First-principles data

PBEsol run on Y4CS3 (1 0 0) (I4/mmm, tetragonal), 8.1 Å film finished: work function = 2.61 eV
r2SCAN run on W3P2N (P-62c, hexagonal) finished: atomic volume = 13.2 Å³ per atom
PET-OMAD-S+D3(BJ) (machine-learned potential) run on Cu2ZrSSeTe (C2/m, monoclinic) finished: bulk modulus B0 = 51 GPa
rMS-RPBEl run on hafnium tritelluride (P21/m, monoclinic), tin-on-hafnium substitution, 8.33% Sn finished: DOS within ~0.4 eV of EF = 0.368 states/eV per atom
r²SCAN+D3(BJ) run on AlGeSe (C2/m, monoclinic) finished: bulk modulus B0 = 37 GPa
HSE06 run on Sr2MgAu4Ge3 (C222, orthorhombic), tin-on-germanium substitution (4-fold site), 1 in 9 finished: DOS within ~0.4 eV of EF = 0.346 states/eV per atom
optB86b-vdW run on Sn2ZnO3 (Pmmn, orthorhombic), freestanding sheet, 2 layers finished: E_vac − E_VBM = 4.61 eV
r2SCAN run on V2Pt3 (I4/mmm, tetragonal), neutral carbon interstitial, 25-atom cell finished: maximum host-atom displacement = 0.231 Å
PET-OMat-S (machine-learned potential) run on Hf2Ni2Au (P4/mbm, tetragonal) finished: VRH shear modulus G = 62.96 GPa, Young's modulus (Voigt–Reuss–Hill average) = 167.2 GPa, single-crystal elastic constant C11 = 240.4 GPa, single-crystal elastic constant C12 = 113.7 GPa, single-crystal elastic constant C13 = 136.4 GPa, single-crystal elastic constant C33 = 202.8 GPa
LDA run on ordered Cd0.8Hg0.2Se0.2Te0.8 (0 1 0) (Cm, monoclinic), 4.5 Å film finished: calculated bandgap = 1.93 eV
rVV10 run on ordered Hf0.5Zr0.25Ti0.25Se2 (C2/m, monoclinic), freestanding sheet, 2 layers finished: electron affinity = 5.36 eV
HSE12s run on MnPt7Si2 (1 0 0) (I4/mmm, tetragonal), 3.9 Å film (remark: not the ground state) finished: calculated bandgap = 0.00 eV
PBEsol run on SrAl2Ge2O8 (P-3, trigonal) finished: lowest zone-centre optic mode frequency (negative when imaginary) = 84.01 1/cm
PBEsol run on Nb5Si4 (P63/mcm, hexagonal), neutral boron interstitial, 36-atom cell, Nb-rich finished: ΔEf = 1.96 eV
PBEsol run on AgBSe2 (P1, triclinic), antimony-on-selenium substitution (site 2 of 4), 1 in 16 (remark: doubtful: differences from other cells or methods may come from unequal k-meshes, smearings or other settings) finished: largest single-site spin moment (m_max) = 0.169 Bohr magnetons
MS1 run on Mg4GaSn, (101) surface slab, about 11 Å thick ({111} on the underlying cubic axes) finished: work function = 3.63 eV
PET-MAD-S 1.6 (machine-learned potential) run on Ta3Nb2VC6 (C2/m, monoclinic), neutral vacancy on the carbon sublattice (site 2 of 2), 36-atom cell, from the pure elements finished: ΔEf = 0.53 eV
r²SCAN+rVV10 run on Zr2Pt2GaBi (1 1 0) (I-42d, tetragonal), 6.7 Å film finished: specific surface energy = 1.90 J/m²
r2SCAN run on Zr4C2TeSe (P-6m2), (11-20) surface, 5.2 Å film finished: average nearest-neighbour interatomic distance = 2.392 Å, vertical distance between the film's topmost and bottommost nuclei = 4.709 Å, separation of the closest pair of atoms = 2.187 Å
SevenNet-0 (machine-learned potential) run on CaLa2RhS2O4 (P-1, triclinic) finished: bulk modulus B0 = 79 GPa
r2SCAN run on PtPd8Sn2, (001) surface slab, about 12 Å thick (on the ordered crystal's own axes), with Au for the outermost Pd (remark: doubtful) finished: DOS within ~0.2 eV of EF = 0.556 states/eV per atom
PBEsol+DMFT run on Mg2Pt9Ni (P4/mmm, tetragonal), lithium-on-magnesium substitution, 1 in 8 finished: largest long-lived d-shell local moment in the paramagnetic state = 0.383 Bohr magnetons, largest instantaneous d-electron local moment = 1.054 Bohr magnetons
r²SCAN+rVV10 run on Ti8In (0 0 1) (I4/mmm, tetragonal), 3.9 Å film finished: DOS within ~0.2 eV of EF = 0.998 states/eV per atom
PET-OMAD-S (machine-learned potential) run on Hf3ZrTiSe9Cl, sheet, far pair (remark: doubtful) finished: defect–defect interaction energy (negative if attractive) = 0.168 eV
HSE06 run on SrThBr6, iodine-on-bromine substitution (next to 2 Th) in a sheet, 1 in 24 (remark: doubtful) finished: electron affinity = 3.54 eV
r²SCAN+D4 run on Ag3Cu2Al3 (11-20) (P3m1, trigonal), 7.1 Å film finished: DOS within ~0.2 eV of EF = 0.296 states/eV per atom
PBEsol run on TaV2Rh3Ni6 (C2/m, monoclinic) finished: polycrystalline longitudinal sound velocity = 6.239 km/s, vt (polycrystal) = 3.396 km/s, Debye characteristic temperature from elastic data = 492.2 K
HISS run on La3Pd4 (R-3, rhombohedral), neutral vacancy on the palladium sublattice (site 1 of 3), 28-atom cell finished: DOS within ~0.4 eV of EF = 0.540 states/eV per atom
LDA run on In5As3Sb2 (C2/m), (100) surface, 9.3 Å film finished: DOS within ~0.2 eV of EF = 0.500 states/eV per atom
HSE12s run on Ir4CoAl5 (1 1 0) (P4/mmm, tetragonal), 8.4 Å film (remark: doubtful) finished: largest single-site spin moment (m_max) = 1.875 Bohr magnetons
BEEF-vdW run on FeGeOSe (Pca21), sheet, 1 layer (remark: not the ground state) finished: E_f = -0.54 eV per atom
r²SCAN+D4 run on ordered In0.75Ga0.25As0.625Sb0.375 (Cm, monoclinic), neutral vacancy on the antimony sublattice (site 1 of 3), 32-atom cell, from the pure elements (remark: doubtful: it includes the strain energy of another functional's geometry) finished: ΔEf = 2.43 eV